PET-OMat-S (machine-learned potential) run on Sc3Ga2N5 [C2/m] finished: formation energy = -1.15 eV per atom
RPBE run on Co, (111) film, about 8 Å thick, with Fe for the outermost Co finished: density of states within about 0.2 eV of the Fermi level = 1.243 states/eV per atom, spin polarisation near the Fermi level = -55.64 %, largest spin moment on one atom = 2.437 μB
DFT-PBEsol run on Sn2Si3Ge5 [Cm], As substituting for Ge (site 2 of 5), 1 in 15 (remark: doubtful) finished: substitution energy = 0.42 eV
PBE+D3(BJ) run on AuSbS2 [P4mm], ultrathin sheet, 3-layer-thick film finished: mean distance to the nearest neighbour = 2.507 Å, height between the outermost atoms = 8.525 Å, mean spacing of the layers = 3.646 Å
MACE-MPA-0 (machine-learned potential) run on CoIr3Ga12 [Amm2] finished: transverse speed of sound in a polycrystal = 2.399 km/s, elastic Debye temperature = 307.9 K
DFT-HSE06 run on γ-tin(II) fluoride [P41212], (001) surface plane, d_slab = 10.2 Å finished: ionization energy = 6.15 eV
DFT-PBE run on MgZn4S5 [R3m], (11-20) surface plane, d_slab = 5.8 Å finished: calculated smallest direct gap = 2.687 eV
vdW-DF-cx run on rhombohedral chromium trichloride, ultrathin sheet, 1-layer slab finished: largest spin moment on one atom = 2.945 μB
DFT-PBE run on Al8As2PN5 [P1], near pair finished: shortest distance between the two P atoms = 3.569 Å
DFT-r2SCAN run on CaSb2 (calcium diantimonide) [P21/m], Ge on the Sb site (GeSb) (6-fold site), substitution level 1/16 finished: density of states within about 0.4 eV of the Fermi level = 0.209 states/eV per atom
GLLB-SC run on WSeTe [Pnnm] finished: electron effective mass = 0.44 electron masses
DFT-PBEsol run on AuGa2 [Fm-3m], (111) surface plane, d_slab = 14.3 Å finished: density of states within about 0.2 eV of the Fermi level = 0.397 states/eV per atom
DFT-PBE run on thortveitite (scandium pyrosilicate), (110) surface plane, d_slab = 10.3 Å finished: mean distance to the nearest neighbour = 1.721 Å, distance between the film's outermost nuclei = 9.325 Å, shortest distance between two atoms = 1.622 Å
DFT (LDA) run on Sn3N4 (tin(IV) nitride) [P31c], Ga on the Sn site (GaSn) (site 1 of 2), substitution level 1/12 (remark: doubtful) finished: net spin moment of the cell = 0.000 μB, largest spin moment on one atom = 0.000 μB
PET-OMat-S (machine-learned potential) run on ilmenite-type zinc metagermanate [R-3], neutral Zn antisite on the Ge site (ZnGe), vs. pure elements, 40 atoms/cell finished: formation energy = 3.98 eV
DFT-PBEsol run on MgZnO2 [P3m1], neutral Mg vacancy (VMg) (site 1 of 3), 36-atom simulation cell finished: mean outward shift of the defect site's first shell of neighbours = 0.345 Å, largest shift of a host atom = 0.570 Å